Simulation summary

r²SCAN+rVV10 shifted to the HSE06 gap gives BeHBr (Cmc2$_{1}$, no. 36) a n (E ∥ a, λ = 589 nm) of 1.92, a refractive index along the b axis at 589 nm of 1.82 and a refractive index for 589 nm light polarised parallel to the c-axis of 1.77.

r²SCAN+U shifted to the HSE06 gap predicts that Co7(HPO4)4(PO4)2 (P-1) has a refractive index n at 33° from [100] (λ = 589 nm) of 1.71, a refractive index at 589 nm at 35° to the c axis of 1.73 and an index of refraction at 33° to the b-axis for a wavelength of 589 nm of 1.75.